DFT results

DFT-PBEsol gives a Si_Mg center (site 1 of 4) in LiMg₇ [P6̄m2, #187] (sublattice concentration 1/28) (remark: doubtful) a substitution energy of 0.26 eV.
DFT-PBE gives a neutral Oᵢ center in Sn₃GeTe₄ [R3m, #160] (32-atom supercell, referenced to the pure elements) an E_f of -0.51 eV.